Q: What does DFT-r2SCAN give for Au1 Cu1 La2 (space group P21/m, No. 11)?
A: The mean La Bader volume is 25.0 Å³, the mean Cu Bader volume is 24.3 Å³ and the mean Au Bader volume is 31.9 Å³.

Q: What does DFT-r2SCAN give for As1 Ru1 Ti1 (space group Ima2, No. 46)?
A: The mean Ti Bader volume is 10.0 Å³, the mean Ru Bader volume is 16.9 Å³ and the mean As Bader volume is 17.6 Å³.